formula & space group & case & theory & result \\
\hline
BiMoN3 & P4mm, #99 & two-dimensional structure, 2-layer-thick film & rev-vdW-DF2 & average nearest-neighbor distance 1.970 Å; out-of-plane distance between the outermost atoms 8.564 Å; mean layer spacing 4.970 Å \\
O4RuTi (100) & P-421m, #113 & t_film = 7.0 Å & PBE & average nearest-neighbor distance 1.874 Å; film thickness measured between the outermost atomic centers 6.789 Å; minimum distance between any two atoms 1.805 Å \\
In3Al2As2Sb3 & Imm2 & (100) surface, 4.4 Å film & PBE & average nearest-neighbor distance 2.624 Å; film thickness measured between the outermost atomic centers 3.239 Å; minimum distance between any two atoms 2.419 Å \\
GeTe & - & thin (100)-oriented layer, ca. 12 Å thick, outermost germanium exchanged for lead & rev-vdW-DF2 & average nearest-neighbor distance 2.966 Å; out-of-plane distance between the outermost atoms 9.473 Å; minimum distance d_min from a substitution site to any atom in the rest of the slab 3.032 Å \\
WMoS3Se & Cm & sheet, 1 layer & r2SCAN+D3(BJ) & average nearest-neighbor distance 2.422 Å; out-of-plane distance between the outermost atoms 3.272 Å; a-axis lattice constant 3.203 Å; unit-cell parameter b 5.547 Å \\
MgO6Sr2W (100) & I4/m, #87 & t_film = 11.0 Å & r2SCAN & average nearest-neighbor distance 2.007 Å; film thickness measured between the outermost atomic centers 10.67 Å; minimum distance between any two atoms 1.808 Å \\
BiSb7Te12 & R3m, #160 & two-dimensional structure, layer count 1 & PBE+D3(BJ) & average nearest-neighbor distance 3.013 Å; out-of-plane distance between the outermost atoms 7.433 Å; a-axis lattice constant 8.478 Å \\
geikielite (MgTiO3) & R-3 & (0001) surface, 14.0 Å film & PBE & average nearest-neighbor distance 1.878 Å; film thickness measured between the outermost atomic centers 12.65 Å; minimum distance between any two atoms 1.754 Å \\
HfN2W (11-20) & P-6m2, #187 & t_film = 7.3 Å & PBEsol & average nearest-neighbor distance 2.107 Å; film thickness measured between the outermost atomic centers 5.978 Å; minimum distance between any two atoms 1.998 Å \\
corundum-type O3Rh2 (0001) & - & t_film = 7.0 Å & PBE & average nearest-neighbor distance 1.983 Å; film thickness measured between the outermost atomic centers 5.717 Å; minimum distance between any two atoms 1.927 Å \\
NbMoCN & P3m1 & (11-20) surface, 8.8 Å film & PBE & average nearest-neighbor distance 2.106 Å; film thickness measured between the outermost atomic centers 7.154 Å; minimum distance between any two atoms 2.026 Å \\
WMoS2Se2 & Pm & sheet, 2 layers & PBE+D3(BJ) & average nearest-neighbor distance 2.447 Å; out-of-plane distance between the outermost atoms 9.443 Å; mean layer spacing 6.189 Å \\